| compound | case | method | remark | result |
|---|---|---|---|---|
| Ir on InGaAs2(001) | - | r²SCAN | - | interface energy 1.10 J/m² |
| AlGaAs2(110) with a Pt3In overlayer | - | r2SCAN with HSE06 band edges | this method failed its lab check | electron barrier 0.87 eV; hole barrier 0.87 eV |
| diamond(111) with a TiCu2Al overlayer | - | r²SCAN | - | interface energy 2.53 J/m² |
| crystalline Ir3Pt/Al2O3, interfacial oxygen 4.5 nm⁻² | - | r²SCAN | a learned potential made the glass; this method failed its lab check | effective work function 6.294 eV |
| BaHfN2(001) (P4/nmm)/SrCN2(01-12) (R-3m) interface | - | r2SCAN+rVV10 with HSE06 band edges | - | valence offset (film less substrate) 1.85 eV; conduction offset (film less substrate) -0.41 eV |
| Ga4GeO8(001) (C2/m)/AlSb(110) (F-43m) | - | r2SCAN+rVV10 | - | work of separation 1.97 J/m²; shortest distance across 1.74 Å; interface dipole 0.69 eV |
| NdPdBi(110) (F-43m)/Si2CN4(100) (Aea2) interface | - | r2SCAN+rVV10 with HSE06 band edges | 4f levels left out | valence offset (film less substrate) 2.82 eV; conduction offset (film less substrate) -2.73 eV |
| Pt substituting for Ti at the TiGe2(010)/Ge(001) interface | 1.24 x 10^14 cm^-2 | r²SCAN | another sort of site lies lower; the contact is strongly strained; an idealized interface; this method failed its lab check | energy relative to the main interface site (in place of Ti, in the interior of TiGe2) 1.81 eV |
| TiN(100) (Fm-3m)/PtAl(100) (P2_13) | - | r2SCAN+rVV10 | - | work of separation 1.62 J/m²; shortest distance across 2.00 Å; contact potential -1.62 eV |
| LaScO3(001) (Pnma)/RuAl(110) (Pm-3m) | - | r2SCAN+rVV10 | it rests on a soft mode; an idealized interface; this method failed its lab check | inverse interface capacitance with relaxed ions -0.2 m²/F; added equivalent oxide thickness with relaxed ions -0.1 Å |
| Si(111) with an Au3Cu overlayer | - | r2SCAN with HSE06 band edges | this method failed its lab check | electron barrier 0.71 eV; hole barrier 0.41 eV |
| ZnS(110) (F-43m)/BeSe(110) (F-43m) interface | - | r2SCAN+rVV10 | this method missed its lab check | conduction offset (film less substrate) -0.63 eV |
| Ir(111) on a TiO2-terminated cubic perovskite-type SrTiO3(001) substrate | - | r2SCAN+rVV10 | this method failed a lab check: a work of adhesion's change between two substrates | work of separation 1.52 J/m²; work of adhesion (at most twice the metal's surface energy) 1.52 J/m²; contact angle 118 degrees |
| Si0.6Nb0.4O1.6N0.4 in contact with GaN | - | dielectric-dependent PBE0 | a learned potential made the glass | theoretical insulator gap 5.195 eV |
| Tl(0001) on a scheelite-type SrMoO4(001) substrate | - | r2SCAN+rVV10 with HSE06 band edges | - | electron barrier 0.70 eV |
| crystalline W3Nb on amorphous ZrO2 with 7 O/nm² between them | - | r²SCAN | a learned potential made the glass | work function of the parted electrode 5.264 eV; unrelaxed work of separation 2.303 J/m² |
| Al2O3(100) (C2/m)/Au(100) (Fm-3m) | - | r2SCAN+rVV10 | this method missed its lab check | electronic permittivity of the film along the normal 3.02 |
| largely disordered Sr3Mo on amorphous Al2O3 with 4.5 O/nm² between them | - | r²SCAN | a learned potential made the glass; this method failed its lab check | effective work function 3.050 eV |
| SrMg2As2(0001) (P-3m1) contacted by PtSe2(0001) (P-3m1) | - | r2SCAN+rVV10 with HSE06 band edges | this method failed a lab check: a barrier's change between two metals on one substrate | electron barrier 1.70 eV; hole barrier 0.16 eV |
| Sc3RuC4 on Si(111) | - | r2SCAN with HSE06 band edges | this method failed its lab check | electron barrier 0.54 eV; hole barrier 0.58 eV |
| Pt3Sn(111) on a Ti-terminated tetragonal perovskite-type PbTiO3(100) substrate | - | r2SCAN+rVV10 | - | spacing 2.29 Å |
| CuZn(110) on a rock salt-type KBr(001) substrate | - | r2SCAN+rVV10 | this method failed a lab check: a work of adhesion's change between two substrates | work of separation 0.32 J/m²; work of adhesion (at most twice the metal's surface energy) 0.32 J/m²; contact angle 143 degrees |
| P-3m1 Pd3P2S8(0001) on P63mc BeO(10-10) | - | r2SCAN+rVV10 | - | work of separation 0.12 J/m²; shortest distance across 2.84 Å; interface dipole -0.05 eV |
| GeSe(100) (Pnma)/GaN(110) (F-43m) interface | - | r2SCAN+rVV10 with HSE06 band edges | - | valence offset (film less substrate) 1.32 eV; conduction offset (film less substrate) -0.35 eV |
| Zr(0001) (P6_3/mmc)/Sr2PdO3(001) (Immm) | - | r2SCAN+rVV10 | this method failed a lab check: work of separation | work of separation 2.48 J/m² |
| Cr(110) on a fluorite-type BaF2(111) substrate | - | r2SCAN+rVV10 with HSE06 band edges | - | electron barrier 2.46 eV |
| Y2In on AlGaN2(10-10) | - | r2SCAN with HSE06 band edges | this method failed its lab check | electron barrier 1.92 eV; hole barrier 2.26 eV |
| CeO2(111) (Fm-3m)/WSe2(0001) (P6_3/mmc) | - | r2SCAN+rVV10 | - | work of separation 0.36 J/m²; shortest distance across 3.05 Å; interface dipole 0.05 eV |
| Ta3N5(001) (Cmcm)/As2Te3(100) (C2/m) interface | - | r2SCAN+rVV10 with HSE06 band edges | - | valence offset (film less substrate) -0.27 eV; conduction offset (film less substrate) 1.30 eV |
| In0.0625Al0.8125Ga0.125As/InP, coherently strained to (001)-oriented InP | - | HSE06 + SOC | - | electron barrier from the first layer into the second -0.425 eV; hole barrier from the first layer into the second 0.161 eV; theoretical first layer's gap 1.649 eV; theoretical second layer's gap 1.384 eV |
| Na(110) on a molybdenum disilicide-type MoSi2(001) substrate | - | r2SCAN+rVV10 | - | work of separation 1.46 J/m²; work of adhesion (at most twice the metal's surface energy) 0.53 J/m²; contact angle 0 degrees; spacing 2.13 Å |
| Al0.7Pr0.3O1.5 in contact with 4H-SiC | - | dielectric-dependent PBE0 | a learned potential made the glass; 4f levels left out | theoretical insulator gap 6.397 eV |